Simulation summary

HfSnO3 (Pbam) was studied in DFT-r2SCAN, where its incompressibility equals 105 GPa. the (101) FeB2O4 surface (#60) was studied in DFT-r2SCAN, where its surface formation energy equals 0.42 J m⁻².